Computed values

formula  case  theory  remark  stable charge state q for all Fermi levels in the 4H-SiC gap [e]
substitutional germanium on the silicon site in the vicinity of the polar-face 4H-SiC/SiO2 interface  1.1 Å into the amorphous SiO2 from interface 2, the C face, (000-1), of 4H-SiC against SiO2, at a site bonded to 1 C + 3 O  HSE06  one site in one model; shallow levels aren't counted  0.00